Computed values

gaseous ZrF4(OH2), name: aquatetrafluorozirconium | G0W0@ωB97X-D3(BJ)//ωB97X-D3(BJ) (remark: not checked against measurements) | E_B of occupied level 7 (numbered from the HOMO, degenerate levels grouped) 21.2 eV | E_B of occupied level 8 (numbered from the HOMO, degenerate levels grouped) 34.6 eV | E_B of occupied level 9 (numbered from the HOMO, degenerate levels grouped) 35.0 eV | E_B of occupied level 10 (numbered from the HOMO, degenerate levels grouped) 36.0 eV | E_B of occupied level 11 (numbered from the HOMO, degenerate levels grouped) 40.2 eV
gaseous ReF, name: rhenium monofluoride | G0W0@ωB97X-D3(BJ)//ωB97X-D3(BJ) (remark: not checked against measurements; a ground state's spin is unsure) | E_B of occupied level 7 (numbered from the HOMO, degenerate levels grouped) 16.0 eV | E_B of occupied level 8 (numbered from the HOMO, degenerate levels grouped) 35.9 eV
gaseous CF2CFCF2, name: pentafluoroallyl radical | G0W0@ωB97X-D3(BJ)//ωB97X-D3(BJ) (remark: not checked against measurements) | E_B of occupied level 7 (numbered from the HOMO, degenerate levels grouped) 17.1 eV | E_B of occupied level 8 (numbered from the HOMO, degenerate levels grouped) 17.3 eV | E_B of occupied level 9 (numbered from the HOMO, degenerate levels grouped) 18.3 eV | E_B of occupied level 10 (numbered from the HOMO, degenerate levels grouped) 18.8 eV | E_B of occupied level 11 (numbered from the HOMO, degenerate levels grouped) 18.9 eV | E_B of occupied level 12 (numbered from the HOMO, degenerate levels grouped) 19.3 eV
gaseous ZrClBr3, name: tribromochlorozirconium | G0W0@ωB97X-D3(BJ)//ωB97X-D3(BJ) (remark: not checked against measurements) | E_B of occupied level 7 (numbered from the HOMO, degenerate levels grouped) 23.9 eV | E_B of occupied level 8 (numbered from the HOMO, degenerate levels grouped) 24.8 eV | E_B of occupied level 9 (numbered from the HOMO, degenerate levels grouped) 38.8 eV
gaseous SbF, name: antimony monofluoride | G0W0@ωB97X-D3(BJ)//ωB97X-D3(BJ) (remark: not checked against measurements) | E_B of occupied level 7 (numbered from the HOMO, degenerate levels grouped) 18.4 eV | E_B of occupied level 8 (numbered from the HOMO, degenerate levels grouped) 35.4 eV
gaseous ZrCp2Cl2, name: dichlorobis(cyclopentadienyl)zirconium | G0W0@ωB97X-D3(BJ)//ωB97X-D3(BJ) (remark: not checked against measurements) | E_B of occupied level 7 (numbered from the HOMO, degenerate levels grouped) 13.6 eV | E_B of occupied level 8 (numbered from the HOMO, degenerate levels grouped) 13.6 eV | E_B of occupied level 9 (numbered from the HOMO, degenerate levels grouped) 14.2 eV | E_B of occupied level 10 (numbered from the HOMO, degenerate levels grouped) 14.2 eV | E_B of occupied level 11 (numbered from the HOMO, degenerate levels grouped) 18.0 eV | E_B of occupied level 12 (numbered from the HOMO, degenerate levels grouped) 18.5 eV
gaseous Al(OEt)2, name: diethoxoaluminium | G0W0@ωB97X-D3(BJ)//ωB97X-D3(BJ) (remark: not checked against measurements) | E_B of occupied level 7 (numbered from the HOMO, degenerate levels grouped) 14.4 eV | E_B of occupied level 8 (numbered from the HOMO, degenerate levels grouped) 14.6 eV | E_B of occupied level 9 (numbered from the HOMO, degenerate levels grouped) 15.8 eV | E_B of occupied level 10 (numbered from the HOMO, degenerate levels grouped) 16.2 eV | E_B of occupied level 11 (numbered from the HOMO, degenerate levels grouped) 16.6 eV | E_B of occupied level 12 (numbered from the HOMO, degenerate levels grouped) 16.7 eV
gaseous GeCl3(NC4H8), name: trichloro(pyrrolidino)germane | G0W0@ωB97X-D3(BJ)//ωB97X-D3(BJ) | E_B of occupied level 7 (numbered from the HOMO, degenerate levels grouped) 12.7 eV | E_B of occupied level 8 (numbered from the HOMO, degenerate levels grouped) 13.4 eV | E_B of occupied level 9 (numbered from the HOMO, degenerate levels grouped) 13.6 eV | E_B of occupied level 10 (numbered from the HOMO, degenerate levels grouped) 14.0 eV | E_B of occupied level 11 (numbered from the HOMO, degenerate levels grouped) 14.4 eV | E_B of occupied level 12 (numbered from the HOMO, degenerate levels grouped) 14.7 eV